Simulation summary

Bis(ethylcyclopentadienyl)ruthenium adsorbed on a full inhibitor layer of aniline (bound by aniline + OH* → C6H6N* + H2O; 2.7 per nm²), less one molecule per cell, on a-TiO2 (4.1 OH/nm²) (lateral cell area: 1.46 nm²) was studied in transition-state theory on r2SCAN+rVV10 (remark: not checked against measurements; one patch of a glass that a learned potential made; with estimated vibrations), where its Arrhenius E_a for molecular desorption at 250 °C equals 1.02 eV, its log10 of the pre-exponential factor for molecular desorption in s⁻¹ at 250 °C equals 18.2, its base-10 logarithm of the rate constant for desorption of the intact molecule in s⁻¹ at 150 °C equals 6.0, its base-10 logarithm of the rate constant for desorption of the intact molecule in s⁻¹ at 250 °C equals 8.4 and its base-10 logarithm of the rate constant for desorption of the intact molecule in s⁻¹ at 350 °C equals 10.0.
a free-standing (011) film of 8 cation layers cut from polar orthorhombic (Pca21) Hf0.5Zr0.5O2 (polar axis c, Hf and Zr in alternate planes, at -3% biaxial strain, bare, faces named by its polarization as cut) was studied in r2SCAN+rVV10 (remark: not checked against measurements; the film left that phase as it relaxed, and what it became depends on the search), where its average metal–oxygen bond distance for O bonded to 3 cations at the positively poled surface equals 2.12 Å and its average q_Bader of O bound to 3 cations (P+ face) equals -1.31 e.
A C atom (in a molecule with no bond to the surface; bonded to 2 H, N and C) of intact adsorbed BuNH2 on a-SiO2 (4.1 OH/nm²) (coverage 0.69 × 10¹⁴ cm⁻²) was studied in PBEsol ΔSCF on r2SCAN+rVV10 geometries (remark: not checked against measurements; one small patch, and a learned potential made the glass; the surface is metastable, as it has a lower form), where its core-level C 1s binding-energy shift (relative to C bonded to 2 H, N and C in gaseous BuNH2) equals 0.04 eV.
An In-for-Zn substitution (In_Zn) in zinc oxide ZnO (ground-state structure at each charge state q) was studied in HSE06 (remark: not checked against measurements), where its lowest diagonal component of the elastic dipole tensor in its principal axes, for charge state +1 and a Fermi level at the valence band edge (positive if it swells the crystal) equals 6.4 eV, its second-largest principal value of the elastic dipole tensor P_ij at q = +1 with the Fermi level at the valence band edge (positive sign for expansion) equals 8.4 eV and its maximum eigenvalue of the elastic dipole tensor P_ij for q = +1 and E_F = E_VBM (positive = expansive) equals 8.4 eV.
A Zr-for-Si substitution (Zr_Si) in cobalt silicide CoSi (space group #198) was studied in RPBE + defect scattering theory (remark: not checked against measurements; only the initial slope, as a whole at.% may add far less), where its specific residual resistivity (dilute limit) equals 166 μΩ cm per at.%.
the reaction Mo(CO)* → Mo* + CO* on Si-terminated Mo5Si3(110) was studied in rev-vdW-DF2, where its Mo-C bond length in the transition state (breaking bond) equals 3.97 Å, its imaginary frequency of the transition state (magnitude, rigid slab) equals 36 cm-1, its total net Bader charge of the adsorbed species in the TS geometry equals -0.32 e and its ZPE correction to the forward barrier equals 0.01 eV.
scandium-doped wurtzite GaN (37.5% of cation sites) (stress-free, one Ga30Sc18N48 SQS, homogeneous ferroelectric reversal along the path through the layered-hexagonal nonpolar reference) was studied in r2SCAN+rVV10 (remark: this method missed its lab check; real films switch at far lower fields), where its homogeneous-switching coercive field from the path's steepest slope, forward equals 16.0 MV/cm and its theoretical intrinsic coercivity from the steepest slope of the polarization-reversal path, backward equals 16.0 MV/cm.
Within HISS, interstitial Si in beta-Si3N4 (space group P63/m) (net spin 1 μB at charge +1 and 0 μB at charge 0) (remark: the spin is unsure; such barriers missed their lab check, and real ones can be far lower) is found to have a nonradiative electron capture barrier in the Marcus approximation, charge state +1 before capture of 0.53 eV and a Marcus barrier for valence-band hole capture by the 0 charge state of 2.44 eV.
A Sc interstitial defect (Sc_i) in Si (charge 0, spin 3/2, about Td symmetry, nucleus: Si with 4 Si at 2.32 to 2.45 Å and 1 Sc at 2.51 Å, 2.51 Å from the atom with the most spin, mean of 4 alike) was studied in HSE06 (remark: the ground state is unsure; sensitive to the k-mesh; the isotropic part lacks core polarization), where its smallest-magnitude principal value of the ²⁹Si hyperfine tensor equals -18.2 MHz, its median-magnitude eigenvalue of A(²⁹Si) equals -18.2 MHz and its largest-magnitude principal value of the ²⁹Si hyperfine tensor equals -22.1 MHz.
S substituting for Si at the coincidence interface of tetragonal MoSi2(110) with Ti(0001) (solute coverage 1 atom per 0.71 nm², 4:9 coincidence cell, 0.1° rotation, Ti strained 2.8% and 2.5%) was studied in RPBE (remark: the same calculation in r2SCAN missed its lab check; an idealized interface, with no sites tried inside the Ti; a lower structure may exist; a lower, rearranged form isn't counted; the conductor would break within itself first), where its change in ideal work of separation per segregant atom, Rice-Wang thermodynamic model, segregant on the MoSi2 fracture surface (negative if embrittling) equals -0.88 eV.
Within RPBE ΔSCF on r2SCAN+rVV10 geometries, a surface Al atom (bonded to 6 Ni and 3 Al, and to C of the adsorbate; 0.1 Å below the adsorbate-free surface's top heavy atom) beside reacted hexafluorobutadiene (split into 2 × F (on Al) and C4F4 (on Al and Ni)) on pristine NiAl (110) facet (coverage 1.08 × 10¹⁴ cm⁻²) (remark: its lab check passed, but had no case like this; its calibration, in a metal, may not carry over; other products may be lower) is found to have an Al 2p3/2 BE (vs. E_F, one-point calibration to experiment) of 72.72 eV.
the gas-phase reaction MoCl4(thf)2 + SiH4 → MoHCl3(thf)2 + SiH3Cl (thf: tetrahydrofuran) was studied in transition-state theory on r2SCAN-D4//PBE0-D3(BJ) (remark: not checked against measurements; oxidative addition wasn't searched), where its log10 k_eff (s⁻¹) per molecule at 100 Pa co-reactant pressure and 200 °C equals -6.6, its log10 k_eff (s⁻¹) per molecule at 100 Pa co-reactant pressure and 300 °C equals -5.0 and its log10 k_eff (s⁻¹) per molecule at 100 Pa co-reactant pressure and 400 °C equals -3.9.
N migration toward the Si-terminated (10-12) face of TaSi2 from below (nitrogen at 1.0 atoms per nm², moving from its lowest energy minimum at depths of 2.15 to 4.3 Å to its lowest at depths up to 2.15 Å) was studied in RPBE on rescaled rev-vdW-DF2 geometries (remark: not checked against measurements; the saddle leads to a state with a displaced host atom), where its overall activation barrier E_a (not ZPE-corrected) equals 0.31 eV.
the oxo-transfer reaction WO2Cl2 + CO → WOCl2 + CO2 in the gas phase was studied in CCSD(T)//ωB97X-D3(BJ) (remark: the same calculation in ωB97M-V missed its lab check on activation energies; strong spin-orbit coupling is left out; its basis overbinds saddles with such heavy atoms, so the barrier is probably too low), where its activation enthalpy at 298 K relative to the separated reactants on the triplet surface equals 323.8 kJ mol⁻¹.
Within HSE06 on r2SCAN geometries, an O atom (bonded to 2 Ga and 1 Zn; 3.81 Å from the defect) at an O vacancy holding one H (charge -1; as H on metal; the missing O was bonded to 2 Ga and 2 Zn; nearest metals Ga at 1.3 Å, Zn at 1.8 Å, Zn at 2.0 Å, Zn at 3.1 Å and Ga at 3.6 Å) in a-In–Ga–Zn–O with cation ratio In:Ga:Zn = 1:3:6 (remark: such values missed their lab check; a learned potential made the glass; metals trap two of the electrons, and in HSE06 such forms are almost never as stable as charge +1; includes a lasting rearrangement of the glass) is found to have a nuclear quadrupole coupling constant C_Q of ¹⁷O of 4.54 MHz.
the reaction TiCpCl3* + SiI3* → TiCpCl2* + SiClI3* on Si-terminated TiSi(210) (axes b < c < a) was studied in RPBE//rev-vdW-DF2 (remark: an adsorbate has partly split; a lower path, on which other bonds change too, may exist; a much lower path may exist; further bonds break past the saddle), where its reaction barrier referenced to the separately adsorbed reactants equals 1.08 eV.
An In atom (bonded to 5 O; to 6 O without the defect; 2.44 Å from the defect) at an O vacancy (charge +2; the missing O was bonded to 2 In and 2 Zn; nearest metals In at 2.4 Å, Zn at 2.7 Å, In at 2.8 Å, Zn at 3.2 Å and In at 3.6 Å) in a-In–Ga–Zn–O with cation ratio In:Ga:Zn = 2:1:2 was studied in HSE06 on r2SCAN geometries (remark: such values missed their lab check, which had only other elements; a learned potential made the glass; includes a lasting rearrangement of the glass), where its ¹¹⁵In quadrupolar coupling constant C_Q equals -233 MHz.
CCCC(ads) → CCC(ads) + C(ads) on Mo(110) was studied in r2SCAN+rVV10//rev-vdW-DF2 (remark: the same calculation in rev-vdW-DF2 missed its lab check), where its E_a from the adsorbed reactant equals 1.48 eV.
Within r2SCAN-D4//ωB97X-D3(BJ), the reactant complex of the gas-phase protolysis ZrF4 + CH3OH → Zr(CH3O)F3 + HF (singlet) (remark: not checked against measurements) is found to have a relative enthalpy at 298 K (vs. separated reactants) of -80.0 kJ mol⁻¹.
Within rev-vdW-DF2//r2SCAN+rVV10, AlCl3 on NH2/OH/NH-terminated amorphous Si2N2O (1.7/3.4/3.4 groups per nm²) (intact molecule, surface coverage 0.85 nm^-2) (remark: not checked against measurements; one small patch, and a learned potential made the glass; counts from the monomer, though the vapour can be largely dimers; the surface is metastable, as it has a lower form; a bond of the surface opens) is found to have an adsorption energy (negative if bound) of -2.13 eV.
gaseous C2HF5 (name: pentafluoroethane) was studied in ωB97M-V without VV10//ωB97X-D3(BJ), where its permanent dipole moment equals 1.54 D and its mean static electronic polarizability ⟨α⟩ equals 4.74 Å3.
SiH3CH3 adsorbed on Ni/Si-terminated NiSi(010) (axes b < a < c) was studied in detailed balance with unit sticking on rev-vdW-DF2 (remark: this method missed its lab check on binding energies), where its log10 of the thermal desorption rate constant k_des in s⁻¹ at 200 °C equals 7.5, its log10 of the thermal desorption rate constant k_des in s⁻¹ at 300 °C equals 9.0 and its log10 of the thermal desorption rate constant k_des in s⁻¹ at 400 °C equals 10.1.
Within HSE06 ΔSCF on r2SCAN+rVV10 geometries, a surface Al atom (bonded to 3 O, and to C of the adsorbate; 0.4 Å above the adsorbate-free surface's top heavy atom; one of 2 alike) beside intact adsorbed AlMe2Cl on Al2O3(0001) (α phase, clean surface) (coverage 0.73 × 10¹⁴ cm⁻²) (remark: its lab check passed, but had no case like this; its calibration, in a metal, may not carry over) is found to have a binding energy E_b of the aluminum 2p3/2 level with respect to the vacuum level of the surface without adsorbates (calibrated to one measured line) of 78.87 eV.
the gas-phase electron–TaO(OH)2 collision process yielding the Ta(OH)2⁺ fragment ion, a neutral O atom and 2 free electrons was studied in CCSD(T)//ωB97X-D3(BJ) (remark: not checked against measurements; a ground state's spin is unsure), where its thermochemical threshold at 0 K equals 14.90 eV.
Within DD-r2SCAN, S on O's site in MgO (space group Fm-3m) (net spin 0 μB at charge +2 and 1 μB at charge +1) is found to have an ε(2+/1+) − E_v of 1.47 eV and an E_c − ε(2+/1+) of 7.15 eV.
Mn_3 on single-layer WS2 (most favorable adsorption geometry found, cluster unreacted with the surface) was studied in PBEsol (remark: the same calculation in r2SCAN+rVV10 missed its lab check; rests on an intact structure that is metastable against reacting with the surface; its magnetic state differs between methods), where its E_detach (one atom to an isolated adatom) equals 1.63 eV.
A Ti atom (in I3Ti; bonded to 3 I, and to 3 Ru of the surface) of reacted TiI4 (split into I3Ti (on Ru) and I (on Ru)) on bare Ru(0001) (coverage 0.99 per nm²) was studied in PBEsol ΔSCF on r2SCAN+rVV10 geometries (remark: its lab check passed, but had no case like this; its calibration, in a metal, may not carry over; other products may be lower; less sure for a transition metal in a compound), where its Ti 2p3/2 BE (vs. E_F, one-point calibration to experiment) equals 454.11 eV.
MoF6 adsorbed on bare CoSi2(111), ending in a Si-Co-Si trilayer (coverage 0.91 per nm², intact) was studied in vdW-DF2 (remark: not checked against measurements; partly dissociated, with a bond stretched by over 18%; distant slab atoms move, so it may depend on the cell's size; at best metastable, as a reacted form is lower in r2SCAN+rVV10), where its adsorption energy (negative if bound) equals -2.03 eV.
the CCN_ads → CN_ads + C_ads step on Si-terminated TiSi2(111) with the C54 structure was studied in harmonic transition-state theory on RPBE//rev-vdW-DF2 (remark: the surface itself rearranges), where its log10 of the rate constant of the forward reaction in s⁻¹ at 200 °C equals 3.4, its log10 of the rate constant of the forward reaction in s⁻¹ at 300 °C equals 5.1, its log10 of the rate constant of the forward reaction in s⁻¹ at 400 °C equals 6.4 and its log10 of the reverse rate coefficient in s⁻¹ per surface site at 300 °C, for unit coverages of the reacting species equals 9.1.
Within optB86b-vdW on r2SCAN geometries, a Cu interstitial defect (Cu_i) in Nb (space group #229) (remark: not checked against measurements) is found to have a Cu defect formation energy (reference: elemental bulk Cu) of 2.98 eV.
Within r2SCAN on HSE06 geometries, an Au interstitial defect (Au_i) in monoclinic HfO2 (space group #14) (charge 0, spin 1/2, about C1 symmetry, nucleus: O with 3 Hf at 2.15 to 2.31 Å and 1 Au at 2.17 Å, 2.17 Å from the atom with the most spin) (remark: this charge is never the stable one) is found to have an e²qQ/h for ¹⁷O of -2.88 MHz and a spin density integrated over the atom's Voronoi cell of 0.073 electrons.
an antiparallel bilayer of CdI2-type CaCl2 on InSe in AbbA BaC stacking (sites lettered from the bottom, anions in capitals, strained to a common lattice) was studied in LDA (remark: not checked against measurements), where its perpendicular distance between facing atomic planes of neighbouring layers equals 2.890 Å, its ΔV (top vacuum − bottom vacuum) equals 49.0 mV, its interlayer shear mode frequency in the rigid-layer approximation equals 19.6 cm-1 and its rigid-layer breathing mode frequency equals 34.9 cm-1.